Computed values

## gaseous SbS⁻, triplet, anion of: antimony monosulfide
ωB97X-D3(BJ) results
R_Sb–S: 2.281 Å